Calculated properties

With DFT (PBEsol), we obtain for fluorite-type silicon(IV) oxide an energy relative to the anatase structure of 994.9 meV/atom.
With revPBE, we obtain for anatase titanium(IV) oxide (input structure in space group C2/c) (remark: doubtful: it includes the strain energy of another functional's geometry) an energy relative to the anatase structure of 0.030 meV/atom.